When ZnMoPoO6 (space group P21212, no. 18) is calculated with r2SCAN+rVV10 shifted to the HSE06 gap, the onset of direct absorption at 1 per μm is 4.21 eV, the theoretical onset above band gap is 0.17 eV, the onset of direct absorption at 10 per μm is 4.56 eV, the direct absorption at 589 nm is 0.00 per μm and the efficiency of an ideal solar cell 0.5 μm thick by direct absorption is 0.0 %.
When Li4Bi2O5 (space group P-1, no. 2) is calculated with r2SCAN shifted to the HSE06 gap, the onset of direct absorption at 1 per μm is 3.62 eV, the theoretical onset above band gap is 0.07 eV, the onset of direct absorption at 10 per μm is 3.97 eV, the direct absorption at 589 nm is 0.00 per μm and the efficiency of an ideal solar cell 0.5 μm thick by direct absorption is 0.8 %.